Simulation summary

At the DFT-LDA level, monoclinic BiSbS4 (space group Cm) (remark: doubtful: it includes the strain energy of another functional's geometry) shows an energy of mixing ΔE_mix (reference states: BiS2 and SbS2, both in space group C2/m) of 0.985 meV per atom.